Compound & System & Functional & Remark & Result \\
\hline
isolated slab with 8 metal-atom layers built from bulk P21/c ZrO2 in the (001) orientation & with 2 H2O taken up on each face per 27 Å² cell & r2SCAN+rVV10 & not checked against measurements & ECoN in cation layer 1 from the surface (mean of both sides) 6.6; ECoN in cation layer 2 from the surface (mean of both sides) 6.7; ECoN in cation layer 3 from the surface (mean of both sides) 6.7; ECoN in cation layer 4 from the surface (mean of both sides) 6.7 \\
a free-standing (10-10) film of 2 cation layers cut from hexagonal (P-3m1) La2O3 & indexed on a 3.9 × 3.9 × 6.1 Å cell, bare & r2SCAN+rVV10 & not checked against measurements; it may have no barrier to the lower form; only metastable & ECoN in cation layer 1 from the surface (mean of both sides) 4.5 \\
a free-standing (010) film of 6 cation layers cut from monoclinic (P21/c) Hf0.5Zr0.5O2 & Hf and Zr in alternate planes, 2×1 cell, bare & r2SCAN+rVV10 & not checked against measurements & ECoN in cation layer 1 from the surface (mean of both sides) 5.25; ECoN in cation layer 2 from the surface (mean of both sides) 6.5; ECoN in cation layer 3 from the surface (mean of both sides) 6.55 \\
a free-standing (11-20) film of 10 cation layers cut from wurtzite (P63mc) ZnO & with 1 × (3 O replaced by 2 N) on each face per 29 Å² cell & r2SCAN+rVV10 & not checked against measurements & ECoN in cation layer 1 from the surface (mean of both sides) 2.0; ECoN in cation layer 2 from the surface (mean of both sides) 3.0; ECoN in cation layer 3 from the surface (mean of both sides) 4.0; ECoN in cation layer 4 from the surface (mean of both sides) 4.0; ECoN in cation layer 5 from the surface (mean of both sides) 4.0 \\
isolated slab with 6 metal-atom layers built from bulk P21/c HfO2 in the (010) orientation & at -1.5% biaxial strain, bare & r2SCAN+rVV10 & not checked against measurements & ECoN in cation layer 1 from the surface (mean of both sides) 5.3; ECoN in cation layer 2 from the surface (mean of both sides) 6.5; ECoN in cation layer 3 from the surface (mean of both sides) 6.6 \\
a free-standing (110) film of 9 cation layers cut from cubic (fluorite, Fm-3m) CeO2 & bare & r2SCAN+rVV10 & not checked against measurements & ECoN in cation layer 1 from the surface (mean of both sides) 5.9; ECoN in cation layer 2 from the surface (mean of both sides) 7.9; ECoN in cation layer 3 from the surface (mean of both sides) 8.0; ECoN in cation layer 4 from the surface (mean of both sides) 8.0; ECoN in cation layer 5 from the surface (mean of both sides) 8.0 \\
unsupported (100) nanosheet of 9 cation layers taken from cubic rock-salt AlN (Fm-3m) & bare & r2SCAN+rVV10 & not checked against measurements & ECoN in cation layer 1 from the surface (mean of both sides) 5.0; ECoN in cation layer 2 from the surface (mean of both sides) 6.0; ECoN in cation layer 3 from the surface (mean of both sides) 6.0; ECoN in cation layer 4 from the surface (mean of both sides) 6.0; ECoN in cation layer 5 from the surface (mean of both sides) 6.0 \\
free-standing brookite TiO2(100) slab with 6 cation layers & indexed on a 9.2 × 5.4 × 5.1 Å cell, at +2% biaxial strain, bare & r2SCAN+rVV10 & not checked against measurements & ECoN in cation layer 1 from the surface (mean of both sides) 4.3; ECoN in cation layer 2 from the surface (mean of both sides) 5.9; ECoN in cation layer 3 from the surface (mean of both sides) 5.8 \\
freestanding corundum-type Al2O3 (α phase, R-3c) nanosheet with (10-10) faces and a thickness of 12 cation layers & indexed on a 4.8 × 4.8 × 13.0 Å cell, with 3 × (O replaced by NH) on each face per 62 Å² cell & r2SCAN+rVV10 & not checked against measurements & ECoN in cation layer 1 from the surface (mean of both sides) 3.9; ECoN in cation layer 2 from the surface (mean of both sides) 5.3; ECoN in cation layer 3 from the surface (mean of both sides) 5.5; ECoN in cation layer 4 from the surface (mean of both sides) 5.8; ECoN in cation layer 5 from the surface (mean of both sides) 5.8; ECoN in cation layer 6 from the surface (mean of both sides) 5.8 \\
(-201)-oriented freestanding β-Ga2O3 (C2/m) film 6 cation layers thick & indexed on a 12.2 × 3.0 × 5.8 Å cell, at +2% biaxial strain, bare & r2SCAN+rVV10 & not checked against measurements & ECoN in cation layer 1 from the surface (mean of both sides) 4.7; ECoN in cation layer 2 from the surface (mean of both sides) 4.7; ECoN in cation layer 3 from the surface (mean of both sides) 4.9 \\